DFT results

With PET-OMat-S (machine-learned potential), we obtain for Y4Se3S3 [Pmc21] a V/N of 23.4 Å^3/atom.